Compound, System, Theory, Remark, Stable charge with the Fermi level at the VBM of amorphous InGaZn4O7 [e], Stable charge with the Fermi level at the CBM of amorphous InGaZn4O7 [e]
Ga replacing Hf near the interface of an amorphous HfO₂ layer on amorphous InGaZn₄O₇, "6.0 Å into the amorphous HfO2 from interface 2, at a site bonded to 6 O", DFT-r2SCAN, one site in one model; shallow levels aren't counted, 1, -1